Computed values

crystal  space group  system  theory  result
Bi2MoO6  Aea2  -  HSE06  magnetic moment 0.00 μ_B/atom
CuGa2AsSe2  Cm  -  HSE06+D3  computed band-gap energy (incl. SOC) 1.26 eV; crystal density 5.59 g/cm³; energy relative to the most stable decomposition products 32 meV atom⁻¹
Pd32C  Pm-3m  no spin  r2SCAN  V/N 14.7 Å^3/atom
AlGeSe3  P-31m  -  r2SCAN  compression modulus 26 GPa